Task: estimate the PBEsol+U result for the (001) surface of karrooite (MgTi2O5) in Cmcm (10.0 Å film) (remark: doubtful: it includes the strain energy of another functional's geometry).
Answer: surface energy per unit area 1.54 J m-2

Q: What does r²SCAN+rVV10 give for gamma-TiAl in P4/mmm?
A: The density of electronic states g(E) within roughly 0.4 eV on either side of the Fermi level is 0.802 states/eV per atom.

Task: estimate the revTPSS result for Al2In2P3As in No. 38.
Answer: mixing energy relative to In4P3As and Al4P3As in the Amm2 structure 13.29 meV atom⁻¹

Q: What does PW91 give for α-silicon nitride (remark: doubtful: it includes the strain energy of another functional's geometry)?
A: The ΔEf is -1.21 eV/atom.
Experiment gives it a formation enthalpy of -828.9 kJ/mol (α).

Task: estimate the r²SCAN result for a (100)-oriented KLaHf2O6 surface in No. 44 (5.9 Å thick film) (remark: doubtful: it includes the strain energy of another functional's geometry).
Answer: surface energy per unit area 1.11 J m-2

Q: What does PBE+D3(BJ) give for a sheet of HfZrTiSe6 in R3 (1 layer)?
A: The CBM depth below vacuum is 5.23 eV.

Task: estimate the LDA result for Ga3Nb3N8 in P-6.
Answer: electron effective mass m* 0.87 m_e

Task: estimate the rev-vdW-DF2 result for PbSnO2 in P21/m.
Answer: atomic volume 19.2 Å³ per atom